First-principles data

- amorphous Ta62Nb24La14 oxide: r2SCAN+rVV10 (remark: a learned potential made the glass; this method failed its lab check; its conductivities tend to be low) Allen–Feldman thermal conductivity κ_AF at T = 100 K 0.358 W/(m K), Allen–Feldman thermal conductivity κ_AF at T = 150 K 0.481 W/(m K), Allen–Feldman thermal conductivity κ_AF at T = 200 K 0.570 W/(m K), Allen–Feldman thermal conductivity κ_AF at T = 250 K 0.635 W/(m K), Allen–Feldman thermal conductivity κ_AF at T = 400 K 0.745 W/(m K), Allen–Feldman thermal conductivity κ_AF at T = 500 K 0.782 W/(m K)
- melt-quenched amorphous Ge–Se–S (6 at.% Ge, 37 at.% Se and 57 at.% S): r2SCAN+rVV10 (remark: a learned potential made the glass; this method failed its lab check; its conductivities tend to be low) Allen–Feldman thermal conductivity κ_AF at T = 600 K 0.129 W/(m K)
- melt-quenched amorphous Sb–Te (58 at.% Sb and 42 at.% Te): r2SCAN+rVV10 (remark: a learned potential made the glass; this method failed its lab check; its conductivities tend to be low) Allen–Feldman thermal conductivity κ_AF at T = 100 K 0.157 W/(m K), Allen–Feldman thermal conductivity κ_AF at T = 150 K 0.164 W/(m K), Allen–Feldman thermal conductivity κ_AF at T = 200 K 0.166 W/(m K), Allen–Feldman thermal conductivity κ_AF at T = 250 K 0.167 W/(m K), Allen–Feldman thermal conductivity κ_AF at T = 400 K 0.169 W/(m K), Allen–Feldman thermal conductivity κ_AF at T = 500 K 0.169 W/(m K)
- melt-quenched amorphous indium tin zinc oxide (In0.59Sn0.31Zn0.1O1.605): r2SCAN+rVV10 (remark: a learned potential made the glass; this method failed its lab check; its conductivities tend to be low) Allen–Feldman thermal conductivity κ_AF at T = 600 K 0.907 W/(m K)
- amorphous Sb18Ge5S58Te19: r2SCAN+rVV10 (remark: a learned potential made the glass; this method failed its lab check; its conductivities tend to be low) Allen–Feldman thermal conductivity κ_AF at T = 100 K 0.142 W/(m K), Allen–Feldman thermal conductivity κ_AF at T = 150 K 0.153 W/(m K), Allen–Feldman thermal conductivity κ_AF at T = 200 K 0.158 W/(m K), Allen–Feldman thermal conductivity κ_AF at T = 250 K 0.160 W/(m K), Allen–Feldman thermal conductivity κ_AF at T = 400 K 0.164 W/(m K), Allen–Feldman thermal conductivity κ_AF at T = 500 K 0.164 W/(m K)
- melt-quenched amorphous Si0.49Al0.34Mg0.17Ox: r2SCAN+rVV10 (remark: a learned potential made the glass; this method failed its lab check; its conductivities tend to be low) Allen–Feldman thermal conductivity κ_AF at T = 100 K 0.490 W/(m K), Allen–Feldman thermal conductivity κ_AF at T = 150 K 0.715 W/(m K), Allen–Feldman thermal conductivity κ_AF at T = 200 K 0.874 W/(m K), Allen–Feldman thermal conductivity κ_AF at T = 250 K 0.989 W/(m K), Allen–Feldman thermal conductivity κ_AF at T = 400 K 1.18 W/(m K), Allen–Feldman thermal conductivity κ_AF at T = 500 K 1.25 W/(m K)
- melt-quenched amorphous Zr-Hf-O (cation ratio Zr:Hf = 79:21): r2SCAN+rVV10 (remark: a learned potential made the glass; this method failed its lab check; its conductivities tend to be low) Allen–Feldman thermal conductivity κ_AF at T = 600 K 1.14 W/(m K)
- melt-quenched amorphous tin zinc oxide (Sn0.67Zn0.33O1.67): r2SCAN+rVV10 (remark: a learned potential made the glass; this method failed its lab check; its conductivities tend to be low) Allen–Feldman thermal conductivity κ_AF at T = 600 K 0.901 W/(m K)